According to PBEsol on HSE06 geometries, a complex of vanadium at the silicon position and a carbon vacancy in 4H-SiC (4H polytype, charge -2, spin 1/2, on the hexagonal site of C and the quasi-cubic site of Si, about Cs symmetry, nucleus: Si with 3 C at 1.91 to 1.92 Å and 1 V at 2.49 Å, 2.49 Å from the atom with the most spin) (remark: the isotropic part lacks core polarization) has a ²⁹Si Fermi contact term of 57.7 MHz and an anisotropic ²⁹Si hyperfine constant b (A∥ = a + 2b) of 4.34 MHz.
According to r2SCAN on HSE06 geometries, an indium–platinum defect pair (In_Si–Pt_Si) in diamond cubic Si [Fd-3m] (charge 0, spin 1/2, about Cs symmetry, nucleus: Si with 4 Si at 2.34 to 2.36 Å, 6.13 Å from the atom with the most spin, mean of 2 alike) (remark: the isotropic part lacks core polarization) has a ²⁹Si Fermi contact term of -25.0 MHz and an anisotropic ²⁹Si hyperfine constant b (A∥ = a + 2b) of -4.76 MHz.